Crystal & Space group & Case & Functional & Remark & Result \\
\hline
oxygen-deficient Al-doped rutile TiO$_{2}$ (2 Ti-site Al and 1 O vacancy in 12 f.u.) & - & zero-stress geometry in Pm, lowest-energy atomic arrangement found, directions of the perfect rutile cell, taking a ≤ b & GGA-PBEsol & not checked against measurements & a-axis lattice constant 4.569 Å; cell parameter along the b axis 4.569 Å; c-axis lattice constant 2.937 Å; formula-unit volume 30.64 Å3; maximum deviation from 90° of the angles between lattice vectors 1.4 ° \\
SiBrI⁺ + Cl + 2e⁻ channel in electron ionization of gaseous SiClBrI & - & - & ωB97M-V//ωB97X-D3(BJ) & not checked against measurements & thermochemical threshold E$_{th}$(0 K) 11.81 eV \\
TiN & Fm$\bar{3}$m & unsupported (111) film with a thickness of 0.37 nm, made, 3 atomic layers, symmetric Ti termination & PBEsol on rescaled r²SCAN geometries & not checked against measurements & energy per atom relative to the bulk crystal at 0 K (excess atoms referenced to Ti metal) 0.612 eV per atom; 0 K surface excess energy per nominal area with a metallic Ti reservoir for off-stoichiometric atoms 1.92 J m-2 \\
ZnO (P63mc) with Ti on 2.78% of the Zn sites (1.2×10²¹ cm⁻³) & - & periodic array of neutral dopants, at the undoped r2SCAN lattice, no spin-orbit coupling & r²SCAN & not checked against measurements & mean energy of the second-lowest Ti d level in the conduction band (above the valence band edge) 2.99 eV; bottom of the second-lowest Ti d level in the conduction band (above the valence band edge) 2.96 eV; top of the second-lowest Ti d level in the conduction band (above the valence band edge) 3.04 eV; filling of the second-lowest Ti d level in the conduction band 0.0 %; share on Ti of the second-lowest Ti d level in the conduction band 80 % \\
amorphous Al$_{2}$O$_{3}$ surface with an OH density of 7.2 nm⁻² & - & reaction [C5H7O2]* + Mo(MeCp)(CO)2(NO) → [C5H7O2]Mo(MeCp)(CO)(NO)* + CO (Mo(MeCp)(CO)2(NO) = dicarbonyl(methylcyclopentadienyl)(nitrosyl)molybdenum) at a full inhibitor layer of acetylacetone (enol) (bound by Hacac + OH* → C5H7O2* + H2O; 3.6 per nm²), in-plane cell area 1.11 nm², pressure of the gas 10 Pa & transition-state theory on r²SCAN+rVV10 & not checked against measurements; an unconfirmed saddle; one patch of a glass that a learned potential made; the slab has a lower form; with estimated vibrations & base-10 logarithm of the per-site net rate in s⁻¹ at 150 °C, assuming no competing reactions -16.2; base-10 logarithm of the per-site net rate in s⁻¹ at 250 °C, assuming no competing reactions -13.6; base-10 logarithm of the per-site net rate in s⁻¹ at 350 °C, assuming no competing reactions -11.9 \\
Co(0001) (clean surface) & - & tetrakis(dimethylamido)hafnium adsorbed on a full inhibitor layer of aniline (bound by aniline → C6H6N* + ½ H2; 2.0 per nm²), slab cell with a surface area of 1.47 nm² & rev-vdW-DF2//r²SCAN+rVV10 & not checked against measurements; the inhibitors move aside, over an unknown barrier & non-dissociative adsorption energy (negative if bound) -0.97 eV \\
isolated W(ads) at step B (triangular microfacet) of Rh(111) & - & - & RPBE & the adatom is metastable, as it's lower once it enters or rearranges the surface & step attachment energy at the ascending step edge, relative to the terrace (negative if bound to the step) -0.928 eV \\
amorphous indium gallium zinc oxide with an atomic ratio of In:Ga:Zn = 10:1:1 & - & O atom (bonded to 3 In and 1 Ga; 3.67 Å from the defect) at interstitial H (charge -1; as a hydroxyl; nearest metals Ga at 2.4 Å, In at 2.4 Å, Zn at 2.6 Å, In at 2.8 Å and In at 3.1 Å) & r²SCAN & such values missed their lab check; a learned potential made the glass; metals trap two of the electrons, and in HSE06 such forms are almost never as stable as charge +1; includes a lasting rearrangement of the glass & ¹⁷O quadrupole coupling constant (C_Q) -1.84 MHz; EFG tensor asymmetry 0.38 \\